First-principles data

formula & space group & case & theory & remark & result \\
\hline
gaseous Pd(CO) & - & name: carbonylpalladium & ωB97M-V//ωB97X-D3(BJ) & - & energy of the optimised cation relative to the vertically ionised molecule -0.15 eV; anion energy change on optimisation from the neutral molecule's geometry -0.01 eV \\
freestanding HfO$_2$ thin film with (111) surfaces and 5 cation layers derived from the cubic P$\bar{4}$3m structure & - & at -3% biaxial strain, bare, held to its symmetry & r2SCAN+rVV10 & not checked against measurements; keeps its phase only while its symmetry is held & surface stress σ$_s$ parallel to the 6.95 Å side of the cell (+ tensile, − compressive) 6.24 N/m; surface stress perpendicular to the 6.95 Å cell edge (tensile positive) 6.22 N/m; shear surface stress abs(f$_{12}$) (axis 1 along the 6.95 Å lattice vector) 0.01 N/m \\
cubic boron monoarsenide & - & Si-for-As substitution (Si$_{\mathrm{As}}$), charge -1, atom: As with 4 B at 2.07 Å, 3.4 Å from the defect & r2SCAN ΔSCF & such values missed their lab check & As 3d core-level binding energy shift from the defect-free crystal -0.46 eV; initial-state component of the arsenic 3d XPS chemical shift, referenced to the defect-free host -0.45 eV; ΔE$_B$(As 3d) due to final-state effects (vs. the pristine host) -0.01 eV \\
zirconium(IV) oxide & P4$_2$/nmc & Si-for-O substitution (Si$_{\mathrm{O}}$), chemical potentials referenced to the elemental phases & rev-vdW-DF2 with HSE06 band edges & an unsure finite-size correction; not checked against measurements & formation energy ΔE$_f$ with the Fermi level at the center of the bandgap 1.53 eV; q minimizing the formation energy E$_f$(q) at E$_F$ = E$_g$/2 above the VBM 6 e \\
amorphous SiO2 with 4.1 OH per nm² & - & tris(dimethylamino)silane adsorbed, 1.45 nm² cell & r2SCAN+rVV10 & one patch of a glass that a learned potential made; the slab has a lower form & dipole moment change per cell upon adsorption (positive end outward = positive) 0.50 e Å; ZPE correction to E$_{ads}$ 0.09 eV; harmonic adsorption entropy at 250 °C and 1 bar -226 J/(mol K) \\
the aqueous oxidation of the Si-Si bond of SiH(SiH3)2-SiH3 (a cluster model of silicon) by H2O2 with HF & - & 3 further explicit waters, etchant at 1 mol/L, its parts already together, multistep oxidation & ωB97M-V/C-PCM//B3LYP-D4 & this method missed its lab check; the change with temperature is unreliable & log10 of the pseudo-first-order Eyring rate constant per bond in s⁻¹ at 80 °C and 1 mol/L preassociated etchant -8.6 \\
clean RuAl(110) surface & - & C atom (in C4H9S; bonded to 2 H and 2 C; one of 2 alike) of reacted BuSH (split into C4H9S (on Ru) and H (on Ru)), coverage 1.00 × 10¹⁴ cm⁻² & RPBE ΔSCF on r2SCAN+rVV10 geometries & not checked against measurements; other products may be lower & core-level C 1s binding-energy shift (relative to C bonded to 2 H and 2 C in gaseous BuSH, 1.52 and 1.53 Å from its heavy neighbours, after adding the adsorbate-free surface's work function) -1.30 eV \\
Si-O bond breaking by H$_2$F$_3$⁻(aq) in SiO$_2$ modeled as a Si(OSiH$_3$)$_2$F-OSiH$_3$ cluster & - & explicit solvation by 3 further H2O, 1 mol dm⁻³ etchant, by an associative mechanism & PBE0-D3(BJ)/SMD//B3LYP-D4 & this method missed its lab check & activation free energy at 25 °C (largest rise from the reactants or any earlier minimum) 54.4 kJ/mol; common logarithm of the transition-state theory (TST) rate per bond per second in 1 molar etchant at 25 °C 3.3 \\
2×1-reconstructed Si(100) slab with both atoms of every dimer singly H-terminated & - & In atom (in C2H6In; bonded to 2 C, and to Si of the surface) of the adsorbed product of the step Si-H* + InMe3 → Si-InMe2* + CH4, coverage 0.85 × 10¹⁴ cm⁻² & HSE06 ΔSCF on r2SCAN+rVV10 geometries & not checked against measurements; the product may have lower forms & In 3d5/2 core-level shift vs. In bonded to 3 C in gas-phase TMIn -1.20 eV \\
reaction cyclo[CH(SiI)CHCHCHCH]* → (Cp)* + SiI* on Si-terminated Mo$_3$Si(110) & - & - & harmonic transition-state theory on RPBE//rev-vdW-DF2 & the barrier may be far too high, as the path may not begin at the reactant's lowest pose; no saddle was found on the path & log10 k$_{fwd}$ (s⁻¹) at 200 °C 5.2; log10 k$_{fwd}$ (s⁻¹) at 300 °C 6.7; log10 k$_{fwd}$ (s⁻¹) at 400 °C 7.8; lg(k$_{rev}$/s⁻¹) at 300 °C, site-normalised, unit coverages 2.8 \\
gas-phase dissociative ionization e⁻ + ZnMe → Zn⁺ + CH3 + 2 e⁻ & - & - & B2GP-PLYP-D3(BJ)//ωB97X-D3(BJ) & not checked against measurements & thermochemical threshold at 0 K 9.90 eV \\
cyclo[CCCH$_2$CH$_2$CCH(O)CH$_2$CH$_2$](ads) + O(ads) → cyclo[CCCH$_2$CH$_2$CH(O)CCHCH$_2$](ads) + OH(ads) on Ir(211) & - & - & r2SCAN+rVV10//rev-vdW-DF2 & not checked against measurements & reaction energy E$_{rxn}$, non-interacting separate adsorbates -0.33 eV \\
1T-hafnium(IV) sulfide & - & Ge-for-Hf substitution (Ge$_{\mathrm{Hf}}$) & DD-RSH-CAM & - & nearest-neighbor Ge-S distance (charge state -2) 2.54 Å; distance of the Ge atom from the lattice site, charge -2 0.01 Å \\
gas-phase dissociation GaF3(thf) → GaF2(thf) + F & - & thf: tetrahydrofuran & B2GP-PLYP-D3(BJ)//ωB97X-D3(BJ) & not checked against measurements & dissociation energy at 0 K 5.63 eV \\
gaseous TiMe3⁻ & - & anion of: trimethyltitanium & ωB97M-V//ωB97X-D3(BJ) & a ground state's spin is unsure & multiplicity of the most stable spin state 3 \\
the reactant complex of the gas-phase ligand exchange RhCl(CO)2 + SiH2I2 → RhI(CO)2 + SiH2ClI & - & singlet & ωB97X-D3(BJ) & - & Si–Cl distance (bond formed in the reaction) 2.82 Å; Mayer bond order of the new Si–Cl bond made by the reaction 0.26 \\
unsupported (01$\bar{1}$2) slab of corundum-type α-Al$_2$O$_3$ (space group R$\bar{3}$c) containing 8 cation layers & - & indices for (a, b, c) = (4.8, 4.8, 13.0) Å, 1 HF(ads) per 24 Å² on each side & PBEsol on r2SCAN+rVV10 geometries & not checked against measurements; sensitive to the arrangement of H & absolute vacuum-level difference between the two surfaces 0.00 eV \\
BN & F-43m & coherent twin boundary on (111), a rotation twin, under 3% tensile strain along the plane's normal, counting the work against that constant stress & r²SCAN & - & expansion normal to the fault plane 0.017 Å; fault-induced potential step ΔV (electron potential energy), crossing towards the cation face 0.039 eV \\
Cu(111) with 1.1 Br per nm² on its terrace & - & etch step *Cu + *Br → CuBr(g) (the Cu is an adatom, and takes Br from the terrace), 0.88 nm² cell & transition-state theory on r2SCAN+rVV10 & not checked against measurements; the products lie above the transition state & log10 of the barrier-crossing rate constant in s⁻¹ at 25 °C 10.5; log10 of the barrier-crossing rate constant in s⁻¹ at 250 °C 11.3; log10 of the barrier-crossing rate constant in s⁻¹ at 600 °C 11.7 \\
P21/m AuAl(010) with one adsorbed F atom per cell & - & 160 Å² surface cell, cell with β = 92° & r²SCAN & not checked against measurements; a wider cell would probably scatter more & k∥-conserving fraction of electron reflection 0.92; probability of electron reflection into another band 0.20 \\
gaseous tricarbonyl(nitrosyl)cobalt (Co(CO)3(NO)) & - & C atom (bonded to O and Co; one of 3 alike), isolated, in vacuum & r2SCAN on r2SCAN+rVV10 geometries & - & Bader charge on C in the ground state 1.00 e; Bader atomic charge q(C) in the core-hole final state, hole charge counted 0.47 e \\
4H-SiC & P63mc & Si on C's site, 4H polytype, charge +1, spin 1/2, on the quasi-cubic site of C, about C1 symmetry, nucleus: Si with 4 C at 1.88 to 1.91 Å, 4.8 Å from the atom with the most spin & HSE06 & rough, as it's sensitive to the k-mesh; the isotropic part lacks core polarization & isotropic ²⁹Si hyperfine parameter A$_{iso}$ 10.2 MHz; anisotropic ²⁹Si hyperfine constant b (A∥ = a + 2b) -4.17 MHz \\
amorphous phase of In-Ga-Zn-O with 2:1:1 cation stoichiometry & - & O atom (bonded to 1 In and 2 Zn at 1.89 to 2.07 Å), quenched sample no. 7, free of defects & r²SCAN & such values missed their lab check; a learned potential made the glass & ¹⁷O quadrupole coupling constant (C_Q) 2.76 MHz; EFG tensor asymmetry 0.74 \\
Mo-substitutional Se in freestanding ML 2H-MoSe$_2$ & - & - & r2SCAN+rVV10 + SOC & such values missed their lab check & (+1/0) charge transition level above the VBM -0.02 eV; (+1/0) charge transition level below the CBM 1.48 eV; (+1/0) charge transition level relative to the vacuum level -5.50 eV; (0/-1) charge transition level above the VBM 1.00 eV; (0/-1) charge transition level below the CBM 0.47 eV; (0/-1) charge transition level relative to the vacuum level -4.48 eV \\